Computed values

Formula & Symmetry & Case & Functional & Calculated E$_g$ [eV] \\
\hline
Pb$_3$CdSSe$_3$ & P4mm & +1% biaxial strain in the (001) plane, other dimensions held & rSCAN & 0.2 \\
YLuN2 & P-3m1 & -1.2% biaxial strain in the (0001) plane & SCAN0 & 1.8 \\